First-principles data

Within r²SCAN, Ca2 Ir1 Ni3 P4 (P-4m2, no. 115) is found to have an energy of formation of -0.9 eV per atom.
Au1 Ca2 Ga1 (P21/m, no. 11) was studied in r²SCAN, where its states at Fermi level with spin-orbit coupling equals 0.74 per eV per atom.
Within r2SCAN+U, KUPuCl6 (P-31c) is found to have an energy of formation of -2.3 eV per atom.
Within r2SCAN+rVV10, C3H5N5O2 (C2/c, no. 15) is found to have an energy of formation of -0.3 eV per atom.
Within r²SCAN, LiCoS4 (P21/c) is found to have a mean Bader basin volume (Li) of 3.4 Å³, a mean Bader basin volume (Co) of 9.5 Å³ and a mean Bader basin volume (S) of 20.5 Å³.
Within r²SCAN, SrMgPd2Ge2 (P-3m1) is found to have an absorption of a small sphere in water (400 to 700 nm) of 33 μm²/μm³ and an absorption of a small sphere in water (700 to 1350 nm) of 4.7 μm²/μm³.
Within r²SCAN, O2 Pt1 Rb1 (Cmcm, no. 63) is found to have an energy above hull of 10 meV/atom, a cohesive energy of 4.08 eV/atom, a density of 5.93 g/cm³ and a formation energy with spin-orbit coupling of -1.058 eV/atom.
MgZrZnAl (Pmmm) was studied in r²SCAN, where its elastic constant (C44) equals 73.2 GPa, its elastic constant (C55) equals 77.4 GPa and its elastic constant (C66) equals 87.2 GPa.
SrNi2Sb2 (I4/mmm) was studied in HSE, where its theoretical band gap equals 0.0 eV.
Zr6AuSb2 (P-62m) was studied in r²SCAN, where its resistivity times mean free path along worst axis equals 68.4 ×10⁻¹⁶ Ω m².
Co1 Sc1 Si3 (Cmmm, no. 65) was studied in r²SCAN, where its nearest neighbours (Co–Si) equals 2.17 Å and its nearest neighbours (Sc–Si) equals 2.87 Å.
Within r²SCAN, As1 Au1 O1 S1 (P21, no. 4) is found to have a hole mass (along b) of 2.7 m_e, a hole mass (at 5° from a) of 3.0 m_e and a hole mass (at 5° from the normal to the ab plane) of 6.4 m_e.
Cu1 Ga2 La1 Rh1 (I-4m2, no. 119) was studied in r²SCAN, where its states at the Fermi level per eV per atom of its element (La 5d) equals 1.26, its states at the Fermi level per eV per atom of its element (La 4f) equals 0.11, its states at the Fermi level per eV per atom of its element (Rh 4d) equals 1.03, its states at the Fermi level per eV per atom of its element (Cu 3d) equals 0.18, its states at the Fermi level per eV per atom of its element (Ga 4s) equals 0.065 and its states at the Fermi level per eV per atom of its element (Ga 4p) equals 0.83.
Hg1 Mn4 S8 (P-1, no. 2) was studied in r2SCAN+rVV10, where its energy of formation equals -0.7 eV per atom.
Within r²SCAN, SrAgGa (P63/mmc) is found to have a states at the Fermi level of 0.67 per eV per atom.
Co1 Mn3 (P4/mmm, no. 123) was studied in r²SCAN, where its mean Bader basin volume (Mn) equals 12.9 Å³ and its mean Bader basin volume (Co) equals 13.7 Å³.